Formula	Space group	Theory	Result
trigonal MgAl<sub>3</sub>GeS<sub>5</sub>	P-3m1	hybrid DFT (HSE06)	computed band-gap energy 0.80 eV
triclinic Na<sub>8</sub>Sr<sub>3</sub>MgNi<sub>4</sub>F<sub>24</sub>	P1	DFT (r2SCAN)	crystal density 3.85 g/cm³; ΔE vs. competing phases 29 meV atom⁻¹; crystal binding energy relative to isolated atoms 4.48 eV/atom
LiSrAs	P-62m	r2SCAN+rVV10	ΔH<sub>f</sub> -1.19 eV/atom
rhombohedral Rb<sub>2</sub>CuInBr<sub>6</sub>	R-3	hybrid DFT (HSE06)	computed minimum direct band gap 0.73 eV
tetragonal CaFe<sub>2</sub>PdO<sub>5</sub>	P4/mbm	DFT (r2SCAN)	net spin moment 0.00 Bohr magnetons per atom
CsFe3Sb5	P6/mmm	DFT (r2SCAN)	crystal density 6.10 g/cm³; ΔE vs. competing phases 65 meV atom⁻¹; crystal binding energy relative to isolated atoms 3.13 eV/atom; DOS at the Fermi level 0.44 per eV per atom
tetragonal MgPt<sub>2</sub>Cu	P4/mmm	DFT (PBE)	net spin moment 0.00 Bohr magnetons per atom
tetragonal NaZnP	P4/nmm	DD-RSH-CAM with spin-orbit coupling	computed band-gap energy 2.19 eV
LiNiPdSi	F-43m	DFT (r2SCAN)	rigidity modulus 48 GPa; elastic modulus (E) 132 GPa
rhombohedral Cs<sub>2</sub>NiPdF<sub>6</sub>	R3m	r2SCAN+U	ΔH<sub>f</sub> -2.38 eV/atom
orthorhombic Sr<sub>2</sub>MgP<sub>2</sub>	Cmc2<sub>1</sub>	LAK	crystal density 3.19 g/cm³; ΔE vs. competing phases -13 meV atom⁻¹
cubic EuSnF<sub>6</sub>	Fm-3m	DFT (r2SCAN)	crystal density 3.80 g/cm³; ΔE vs. competing phases 64 meV atom⁻¹; crystal binding energy relative to isolated atoms 4.60 eV/atom; DOS at the Fermi level 0.18 per eV per atom
tetragonal SrCu<sub>2</sub>Sb<sub>2</sub>	P4/nmm	r2SCAN+rVV10	average volume per atom 22.1 Å³/atom
tetragonal LiVN<sub>2</sub>	P4/nmm	hybrid DFT (HSE06)	ΔH<sub>f</sub> -0.93 eV/atom
monoclinic Ti<sub>7</sub>Rh	C2/m	DFT (PBE)	net spin moment 0.00 Bohr magnetons per atom
Mn3Cr2Se6	P-3m1	r2SCAN+rVV10	average volume per atom 20.1 Å³/atom